DFT results

Within r2SCAN on r2SCAN+rVV10 geometries, a surface Hf atom (bonded to 6 O, and to N of the adsorbate; 1.8 Å below the adsorbate-free surface's top heavy atom; one of 2 alike) beside the adsorbed product of the step O-H* + Zr(NMe2)4 → O-Zr(NMe2)3* + HNMe2 on hydroxylated monoclinic HfO2(-111), with 2.3 terminal OH and 2.3 bridging OH per nm² (coverage 0.76 per nm²) (remark: the product may have lower forms) is found to have a ground-state Bader charge of Hf of 2.64 e, a net Bader charge of the core-ionized hafnium atom, core-hole charge included of 2.76 e and a spread of initial-state Hf 4f7/2 binding-energy shifts over like sites (maximum minus minimum) of 0.06 eV. C on O's site next to N on O's site in HfZrO4 (Pc) (polar orthorhombic phase, Hf and Zr in alternate (001) planes, charge -1, on the O site with 2 Hf at 2.12 to 2.24 Å and 2 Zr at 2.15 to 2.26 Å and the O site with 2 Zr at 2.04 to 2.16 Å and 1 Hf at 2.13 Å) was studied in r2SCAN, where its Hf Bader charge (one atom, 2.1 Å from the defect center) equals 2.45 e, its Zr Bader charge (one atom, 2.3 Å from the defect center) equals 2.58 e, its Zr Bader charge (one atom, 2.4 Å from the defect center) equals 2.61 e, its mean Bader charge per atom for 2 O atoms lying 2.5 Å from the defect center equals -1.33 e, its O Bader charge (one atom, 2.6 Å from the defect center) equals -1.31 e and its Zr Bader charge (one atom, 2.7 Å from the defect center) equals 2.48 e.